ZrTiN2 (space group P4/mmm) | RPBE | formation energy -1.74 eV atom⁻¹